Computed values

Formula & System & Theory & Remark & Thermochemical threshold E_th(0 K) [eV] \\
\hline
reaction CoOBr(g) + e⁻ → CoO⁻(g) + Br(g) & - & CCSD(T)//ωB97X-D3(BJ) & not checked against measurements; a ground state's spin is unsure & 1.88 \\
reaction RhCl2(g) + e⁻ → RhCl⁻(g) + Cl(g) & - & ωB97M-V//ωB97X-D3(BJ) & not checked against measurements; spin-contaminated & 1.55 \\
the gas-phase dissociative electron attachment e⁻ + ScMe3 → ScMe2⁻ + CH3 & - & B2GP-PLYP-D3(BJ)//ωB97X-D3(BJ) & not checked against measurements & 2.09 \\
the gas-phase dissociative electron attachment e⁻ + AlMe3(NCMe) → AlMe2(NCMe)⁻ + CH3 & NCMe: acetonitrile & B2GP-PLYP-D3(BJ)//ωB97X-D3(BJ) & not checked against measurements & 2.68 \\
gas-phase dissociative electron attachment e⁻ + Nb(NtBu)Cl3 → NbCl3 + NtBu⁻ & - & ωB97M-V//ωB97X-D3(BJ) & not checked against measurements; the double hybrid and the other functionals disagree & 5.18 \\
gas-phase ion-pair formation e⁻ + HfCl2(OtBu) → HfCl2⁻ + OtBu⁺ (rearranged) + e⁻ & - & PBE0-D3(BJ)//ωB97X-D3(BJ) & not checked against measurements & 9.97 \\
gas-phase dissociative ionization e⁻ + B(tBu)Cl2 → BCl2 + tBu⁺ + 2 e⁻ & - & CCSD(T)//ωB97X-D3(BJ) & not checked against measurements & 10.98 \\
gas-phase dissociative electron attachment e⁻ + disilazane → NSi2H6 + H⁻ & - & r²SCAN-D4//ωB97X-D3(BJ) & not checked against measurements & 3.74 \\
gas-phase dissociative ionization e⁻ + MoEtCl3 → MoEtCl2 + Cl⁺ + 2 e⁻ & - & ωB97M-V//ωB97X-D3(BJ) & not checked against measurements & 16.69 \\
the gas-phase ion-pair formation e⁻ + AsHF2 → AsHF⁺ + F⁻ + e⁻ & - & ωB97M-V//ωB97X-D3(BJ) & not checked against measurements & 10.45 \\
gas-phase dissociative electron attachment e⁻ + Al(iPr)Cl2 → AlCl2 + iPr⁻ & - & B2GP-PLYP-D3(BJ)//ωB97X-D3(BJ) & not checked against measurements & 3.42 \\
gas-phase dissociative electron attachment e⁻ + TiCp(OMe)2 → TiCp(OMe) + OCH3⁻ & - & PBE0-D3(BJ)//ωB97X-D3(BJ) & not checked against measurements & 2.87 \\